When the L12-ordered CuAu₃ (210) surface is calculated with RPBE, the adsorption energy of COOH by RPBE is -0.25 eV. When a (10-14)-oriented surface of TmYBi₂ intermetallic (space group R-3m) (slab: large) is calculated with RPBE, the adsorption energy of COOH by RPBE is -0.23 eV, the adsorption energy of HCOO by RPBE is -2.07 eV and the adsorption energy of COOH less that of HCOO by RPBE is 1.840 eV. When the Bi₃Sb₂S₂ (0001) surface (space group R-3m) is calculated with RPBE, the adsorption energy of COOH by RPBE is 0.06 eV. We ran RPBE on a (100)-oriented surface of Pd₆InBi₁₁ intermetallic (space group Cm) and found that its adsorption energy of COOH by RPBE is 0.04 eV, its adsorption energy of HCOO by RPBE is -0.92 eV and its adsorption energy of COOH less that of HCOO by RPBE is 0.96 eV.